First-principles data

* hydroxylated m-ZrO<sub>2</sub>(-111) with 4.5 bridging OH/nm², reaction Zr(NMe2)4 → Zr(NMe2)3* + NMe2* (Zr(NMe2)4 = tetrakis(dimethylamido)zirconium) at a full inhibitor layer of (dimethylamino)trimethylsilane (bound by SiMe3(NMe2) + H* → SiC3H9* + C2H7N; 3.0 per nm²), cell footprint 1.33 nm²: optB88-vdW//r2SCAN+rVV10 (remark: not checked against measurements; other bonds change too) reaction energy to the adsorbed products, relative to the separated reactants 0.94 eV
* dissociation of adsorbed cyclo[C(C(CH<sub>3</sub>)<sub>2</sub>)CHCHC(CH<sub>2</sub>)CHCH] into cyclo[C(C(CH<sub>2</sub>)(CH<sub>3</sub>))CHCHC(CH<sub>2</sub>)CHCH]* and H* on Ru(0001): RPBE//rev-vdW-DF2 (remark: not checked against measurements) reaction energy for separately adsorbed reactants and products -0.31 eV
* Mo(C<sub>2</sub>H<sub>5</sub>)I<sub>3</sub>* dissociation into MoI<sub>3</sub>* and C<sub>2</sub>H<sub>5</sub>* on Mo(110): rev-vdW-DF2 (remark: this method puts whole depositions too far uphill; a bond is so stretched that an adsorbate may be little more than its pieces) reaction energy for separately adsorbed reactants and products -0.46 eV
* the reaction AlHCl2* → AlCl2* + H* on Al-terminated Al3Ta(110): optB88-vdW//rev-vdW-DF2 (remark: this method puts whole depositions too far uphill) reaction energy for separately adsorbed reactants and products 0.70 eV
* *SiH<sub>2</sub>Br<sub>2</sub> → *SiH<sub>2</sub>Br + *Br on t-WSi<sub>2</sub>(112) (tetragonal phase, Si-terminated): optB88-vdW//rev-vdW-DF2 (remark: not checked against measurements) reaction energy for separately adsorbed reactants and products -1.35 eV
* SiHCl<sub>2</sub>(ads) → SiCl<sub>2</sub>(ads) + H(ads) on the Rh(111) surface: r2SCAN+rVV10//rev-vdW-DF2 (remark: not checked against measurements; the slab's lower magnetic state isn't used) reaction energy for separately adsorbed reactants and products -0.83 eV
* a-Si<sub>3</sub>N<sub>4</sub> with an areal density of 4.3 per nm² for NH<sub>2</sub> and 4.3 per nm² for NH, reaction Ru(tmm)(CO)3 → Ru(tmm)(CO)2* + CO (Ru(tmm)(CO)3 = tricarbonyl(trimethylenemethane)ruthenium) at a full inhibitor layer of benzenethiol (bound by PhSH + NH2* → C6H5S* + NH3; 3.4 per nm²), less one molecule per cell,, cell footprint 1.16 nm²: optB88-vdW//r2SCAN+rVV10 (remark: not checked against measurements; its edge-sharing tetrahedra may be unusually reactive; one patch of a glass that a learned potential made; the slab has a lower form) reaction energy to the adsorbed products, relative to the separated reactants 0.73 eV, reaction energy between isolated reactants and isolated products 0.94 eV
* a-SiO<sub>2</sub> (4.1 OH/nm²), reaction [C2H2N3]* + Ru(tmm)(CO)3 → [C2H2N3]Ru(tmm)(CO)2* + CO (Ru(tmm)(CO)3 = tricarbonyl(trimethylenemethane)ruthenium) at a full inhibitor layer of 1,2,4-triazole (bound by triazole + OH* → C2H2N3* + H2O; 3.4 per nm²), cell footprint 1.45 nm²: HSE06-D3(BJ)//r2SCAN+rVV10 (remark: not checked against measurements; one patch of a glass that a learned potential made; the slab has a lower form) reaction energy to the adsorbed products, relative to the separated reactants 0.35 eV, reaction energy between isolated reactants and isolated products 0.54 eV
* TaN(10-11) surface reaction CH<sub>3</sub>F* → CH<sub>3</sub>* + F* (ε phase, N-terminated slab): rev-vdW-DF2 (remark: not checked against measurements) reaction energy for separately adsorbed reactants and products -2.94 eV
* SiI<sub>3</sub>N(CH<sub>3</sub>)<sub>2</sub>(a) → N(CH<sub>3</sub>)<sub>2</sub>(a) + SiI<sub>3</sub>(a) at the Si-terminated TaSi<sub>2</sub>(10-12) surface: r2SCAN+rVV10//rev-vdW-DF2 (remark: not checked against measurements) reaction energy for separately adsorbed reactants and products -1.33 eV
* SiF<sub>2</sub>I* → SiFI* + F* on the Si-terminated Mo<sub>3</sub>Si(110) surface: RPBE//rev-vdW-DF2 (remark: not checked against measurements) reaction energy for separately adsorbed reactants and products 0.38 eV
* NbI<sub>4</sub>* → NbI<sub>3</sub>* + I* on the Si-terminated NbSi<sub>2</sub>(10-12) surface: r2SCAN+rVV10//rev-vdW-DF2 (remark: this method puts whole depositions too far uphill; the surface itself rearranges) reaction energy for separately adsorbed reactants and products -0.34 eV
* a-TiO<sub>2</sub> (4.1 OH/nm²), reaction O-[C4H12NSi]* + Ti(NMe2)4 → O-Ti(NMe2)3* + [C4H12NSi]NMe2* (Ti(NMe2)4 = tetrakis(dimethylamido)titanium) at a full inhibitor layer of bis(dimethylamino)dimethylsilane (bound by SiMe2(NMe2)2 + H* → SiC4H12N* + C2H7N; 2.0 per nm²), less one molecule per cell,, cell footprint 1.46 nm²: optB88-vdW//r2SCAN+rVV10 (remark: not checked against measurements; one patch of a glass that a learned potential made) reaction energy to the adsorbed products, relative to the separated reactants -1.35 eV
* reaction Ni(acac)2* → Ni(CH3C(O)CHC(CH2)O)(acac)* + H* on Si-terminated NiSi2(111), acac: acetylacetonate: rev-vdW-DF2 (remark: this method puts whole depositions too far uphill) reaction energy for separately adsorbed reactants and products -1.04 eV
* splitting of cyclo[CH(SiCl<sub>2</sub>)CHCHCHCH] into cyclo[CH(SiCl)CHCHCHCH] and atomic chlorine on silicon-terminated IrSi(011) (all species adsorbed, axes b < a < c): RPBE//rev-vdW-DF2 (remark: not checked against measurements) reaction energy for separately adsorbed reactants and products -0.17 eV
* the reaction Al(N(CH3)2)Cl2* → AlCl2* + N(CH3)2* on Al/Sc-terminated Al3Sc(111): r2SCAN+rVV10//rev-vdW-DF2 (remark: this method puts whole depositions too far uphill) reaction energy for separately adsorbed reactants and products 0.40 eV
* Ge(110):Cl, reaction GeH4(g) + Cl* → GeH3* + HCl(g) (exchange with a surface group; the two bonds swap partners) at a surface Ge atom, cell cross-section 1.36 nm² parallel to the surface: rev-vdW-DF2//r2SCAN+rVV10 (remark: not checked against measurements; a state may be no true minimum; includes the strain of a crowded layer) pre-desorption reaction energy, from separated reactants to adsorbed products 1.85 eV
* Si(100)-(2×1) passivated with one Br per dimer atom (two per dimer), etch step (*Si)2SiBr2 + Br(g) → (*Si)SiBr3 + *Si• (Br• breaking the Si-Si back bond; once the site has reacted with 1 Br2), simulation cell with a 1.18 nm² cross-section parallel to the surface: RPBE//r2SCAN+rVV10 (remark: not checked against measurements; includes the strain of a crowded layer; one ligand starts as a bridge to another atom; other bonds change too; without the halogen atom's spin-orbit coupling) reaction energy from the separated reactants to the product 0.05 eV
* amorphous Si<sub>28</sub>B<sub>24</sub>N<sub>54</sub>C<sub>8</sub>H<sub>10</sub> cell representing SiBCN with 8 at.% H, reaction B-N + HF → B-F + H-N of one molecule with one B-N bond, lowest identified by screening such bonds: PBE0-D3(BJ) on r2SCAN+rVV10 geometries (remark: the same calculation in r2SCAN+rVV10 missed its lab check on reaction energies; the glass is a bond-switching model; this glass's gap and easiest reactions may be those of defects; the attacked bond doesn't fully break) reaction energy relative to the gas-phase molecule and the pristine glass (negative = exothermic) -2.69 eV
* the reaction Al(acac)* → Al* + acac* on Al/Ni-terminated NiAl(110), acac: acetylacetonate: RPBE//rev-vdW-DF2 (remark: this method puts whole depositions too far uphill) reaction energy for separately adsorbed reactants and products 1.85 eV
* surface reaction C<sub>2</sub>H<sub>2</sub>* → CHC* + H* on the Al-terminated γ-TiAl(110) surface: rev-vdW-DF2 (remark: not checked against measurements) reaction energy for separately adsorbed reactants and products -0.34 eV
* formation of TiN* and I* from adsorbed TiNI on (100)-oriented TiN with N/Ti surface termination: RPBE//rev-vdW-DF2 (remark: this method puts whole depositions too far uphill) reaction energy for separately adsorbed reactants and products 0.99 eV
* the reaction AlF3* → AlF2* + F* on W(110): r2SCAN+rVV10//rev-vdW-DF2 (remark: this method puts whole depositions too far uphill) reaction energy for separately adsorbed reactants and products 0.51 eV
* clean (111) surface of copper, reaction Zr(NMe2)4 → Zr(NMe2)3* + NMe2* (Zr(NMe2)4 = tetrakis(dimethylamido)zirconium), cell footprint 0.88 nm²: r2SCAN+rVV10 (remark: not checked against measurements) ΔE<sub>rxn</sub> (separated reactants → adsorbed products, surface annealed) -1.80 eV
* otherwise clean Si(001)-2×1, with one C atom just under the site, reaction GeH3* → GeH2* + H* (decomposition of an adsorbed fragment; the group's H moves to a surface Si atom that is three or more bonds from its site, and its Ge atom bonds to a surface Si atom that is two bonds from its site) at the two atoms of one dimer (Si-GeH3 and Si-H), 2.36 nm² cell: r2SCAN+rVV10 (remark: not checked against measurements; other bonds change too) reaction energy ΔE -1.61 eV
* the reaction Mo((CH3)3CNH)(NH3)* → Mo((CH3)3CNH2)(NH2)* on Mo/N-terminated β-Mo2N(001): optB88-vdW//rev-vdW-DF2 (remark: this method puts whole depositions too far uphill) reaction energy for separately adsorbed reactants and products -0.09 eV
* cyclo[C(C)CHCHCHCH]* → cyclo[C(C)CCHCHCH]* + H* on Ir(111): optB88-vdW//rev-vdW-DF2 (remark: not checked against measurements) reaction energy for separately adsorbed reactants and products 0.28 eV
* a-HfO<sub>2</sub> (6.7 OH/nm²), reaction [C2H2N3]* + Hf(NMe2)4 → NMe2* + [C2H2N3]Hf(NMe2)3* (Hf(NMe2)4 = tetrakis(dimethylamido)hafnium) at a full inhibitor layer of 1,2,4-triazole (bound by triazole + OH* → C2H2N3* + H2O; 4.2 per nm²), less one molecule per cell,, cell footprint 1.19 nm²: rev-vdW-DF2//r2SCAN+rVV10 (remark: not checked against measurements; one patch of a glass that a learned potential made) reaction energy to the adsorbed products, relative to the separated reactants -0.84 eV
* amorphous Al2O3 with 7.2 OH per nm², reaction [C5H7O2]* + Mo(MeCp)(CO)2(NO) → [C5H7O2]Mo(MeCp)(CO)(NO)* + CO (Mo(MeCp)(CO)2(NO) = dicarbonyl(methylcyclopentadienyl)(nitrosyl)molybdenum) at a full inhibitor layer of acetylacetone (enol) (bound by Hacac + OH* → C5H7O2* + H2O; 3.6 per nm²), less one molecule per cell,, 1.11 nm² cell: rev-vdW-DF2//r2SCAN+rVV10 (remark: not checked against measurements; one patch of a glass that a learned potential made; the slab has a lower form) reaction energy to the adsorbed products, relative to the separated reactants 1.65 eV, reaction energy between isolated reactants and isolated products 1.59 eV
* the reaction SiH3SiH2SiH2* → SiH3SiH2* + SiH2* on Ru/Si-terminated CsCl-type RuSi(110): rev-vdW-DF2 (remark: not checked against measurements; an adsorbate has partly split; a bond is so stretched that an adsorbate may be little more than its pieces) reaction energy for separately adsorbed reactants and products 0.13 eV
* *CoH(PF<sub>3</sub>)<sub>2</sub> → *Co(PF<sub>3</sub>)<sub>2</sub> + *H on the Co/Si-terminated CoSi(100) facet: RPBE//rev-vdW-DF2 (remark: this method puts whole depositions too far uphill; a bond is so stretched that an adsorbate may be little more than its pieces) reaction energy for separately adsorbed reactants and products 0.08 eV
* Re(0001) with 3.8×10¹⁴ F/cm² on its terrace, etch step *ReF3 + *F → ReF4(g) (the Re is an adatom, and takes F from the terrace), simulation cell with a 1.05 nm² cross-section parallel to the surface: r2SCAN+rVV10 (remark: not checked against measurements; the path was followed in a higher electronic state) E<sub>rxn</sub> to the adsorbed product state 0.27 eV